Simulation summary

| formula | space group | system | functional | remark | result |
|---|---|---|---|---|---|
| strontium titanate | Imma | -2.4% biaxial strain in the (001) plane | MACE-MPA-0 (machine-learned potential) | - | elastic strain energy 15.46 meV/atom; direction-averaged in-plane stress σ<sub>ip</sub> (positive for tension) -8.650 GPa |
| NaAgCl2 | P4/mmm | +0.8% biaxial strain in the (110) plane | GGA-PBEsol | - | elastic strain energy 0.496 meV/atom; direction-averaged in-plane stress σ<sub>ip</sub> (positive for tension) 0.559 GPa |
| 2H-SiGe | - | +1.2% uniaxial strain along [11-20] | GFN1-xTB (tight binding) | - | elastic strain energy 1.094 meV/atom; uniaxial normal stress (compression negative) 1.248 GPa |
| SnGeSi<sub>2</sub>O<sub>8</sub> | Cmm2 | -1% uniaxial strain along [100] | rigid-ion Morse (force field) | - | elastic strain energy 1.173 meV/atom; uniaxial normal stress (compression negative) -4.006 GPa |
| HfZr<sub>3</sub>N<sub>4</sub> | P4/mmm | +2.4% biaxial strain in the (001) plane, other dimensions held | RPBE | doubtful: it includes the strain energy of another functional's geometry | elastic strain energy 7.967 meV/atom |
| InAl<sub>2</sub>N<sub>3</sub> | Cm | -1.2% biaxial strain in the (010) plane | GGA-PBE | - | elastic strain energy 3.783 meV/atom; direction-averaged in-plane stress σ<sub>ip</sub> (positive for tension) -4.008 GPa |
| Ge<sub>3</sub>Si<sub>2</sub> | R3m | +1.5% biaxial strain in the (100) plane | SevenNet-l3i5 (machine-learned potential) | - | elastic strain energy 4.251 meV/atom; direction-averaged in-plane stress σ<sub>ip</sub> (positive for tension) 1.996 GPa |
| VWO5 | Pmm2 | +1.5% biaxial strain in the (001) plane | PET-OMat-S (machine-learned potential) | - | elastic strain energy 7.260 meV/atom; direction-averaged in-plane stress σ<sub>ip</sub> (positive for tension) 5.621 GPa |
| HgGeSe<sub>2</sub> | Pmn2<sub>1</sub> | +2.4% biaxial strain in the (001) plane, other dimensions held | GGA-PBE | doubtful: it relaxed to a cell whose proportions differ from the given one's by over 8% | elastic strain energy 2.974 meV/atom; direction-averaged in-plane stress σ<sub>ip</sub> (positive for tension) 0.836 GPa |
| HfTa<sub>4</sub>W<sub>2</sub>C<sub>7</sub> | R3m | -0.75% biaxial strain in the (0001) plane | PET-OMat-S (machine-learned potential) | - | elastic strain energy 2.160 meV/atom; direction-averaged in-plane stress σ<sub>ip</sub> (positive for tension) -4.124 GPa |
| CaLa<sub>2</sub>HfZn<sub>4</sub> | R-3m | +2% uniaxial strain along [0001] | MACE-MPA-0 (machine-learned potential) | - | elastic strain energy 2.145 meV/atom; uniaxial normal stress (compression negative) 1.406 GPa |
| 4H-Ge | P63/mmc | -4.5% biaxial strain in the (0001) plane, other dimensions held | rSCAN | - | elastic strain energy 63.32 meV/atom; direction-averaged in-plane stress σ<sub>ip</sub> (positive for tension) -10.86 GPa |
| Si<sub>5</sub>GeN<sub>8</sub> | Pm | -1.5% biaxial strain in the (001) plane | PET-MAD-S 1.6 (machine-learned potential) | - | elastic strain energy 6.964 meV/atom; direction-averaged in-plane stress σ<sub>ip</sub> (positive for tension) -6.987 GPa |
| alumina | R3m | +2.4% uniaxial strain along [0001], other dimensions held | GGA-PBE | - | elastic strain energy 5.606 meV/atom; uniaxial normal stress (compression negative) 8.298 GPa |
| AgInI<sub>2</sub> | - | nanosheet, +1.6% uniaxial strain along a shortest lattice vector, other dimensions held | MACE-MPA-0 (machine-learned potential) | - | elastic strain energy 0.488 meV/atom; uniaxial stress as force per unit width (positive for tension) 0.181 N/m |
| MgZn3O4 | Cm | +3% uniaxial strain along [001], other dimensions held | GGA-PBE | - | elastic strain energy 6.071 meV/atom; uniaxial normal stress (compression negative) 5.456 GPa |
| In<sub>3</sub>GaPSb<sub>2</sub>As | Pmm2 | -3% uniaxial strain along [001] | GGA-PBEsol | - | elastic strain energy 3.906 meV/atom; uniaxial normal stress (compression negative) -1.316 GPa |
| α-Si3N4 | P31c | +0.5% biaxial strain in the (11-20) plane | MACE-MPA-0 (machine-learned potential) | - | elastic strain energy 0.761 meV/atom; direction-averaged in-plane stress σ<sub>ip</sub> (positive for tension) 2.279 GPa |
| Hf2ZrNb2N5 | I4mm | +0.8% biaxial strain in the (100) plane | PET-MAD-S 1.6 (machine-learned potential) | - | elastic strain energy 1.935 meV/atom; direction-averaged in-plane stress σ<sub>ip</sub> (positive for tension) 3.322 GPa |
| Tl<sub>2</sub>ClI | Amm2 | -3% uniaxial strain along [100] | MACE-MPA-0 (machine-learned potential) | - | elastic strain energy 1.288 meV/atom; uniaxial normal stress (compression negative) -0.345 GPa |
| ScGaN<sub>2</sub> | P4/mmm | +0.5% biaxial strain in the (100) plane | GGA-PBEsol | - | elastic strain energy 0.605 meV/atom; direction-averaged in-plane stress σ<sub>ip</sub> (positive for tension) 2.315 GPa |
| BaSr2Ti3O9 | Cmmm | +2% biaxial strain in the (001) plane | rigid-ion Morse (force field) | - | elastic strain energy 6.855 meV/atom; direction-averaged in-plane stress σ<sub>ip</sub> (positive for tension) 4.322 GPa |
| GeSi<sub>3</sub>O<sub>8</sub> | Cmmm | +1.5% biaxial strain in the (001) plane | rigid-ion Morse (force field) | - | elastic strain energy 4.863 meV/atom; direction-averaged in-plane stress σ<sub>ip</sub> (positive for tension) 5.772 GPa |
| Fe<sub>5</sub>Co<sub>2</sub>PdNi<sub>2</sub> | P4/mmm | +0.75% uniaxial strain along [001] | GGA-PBE | doubtful | elastic strain energy 0.329 meV/atom |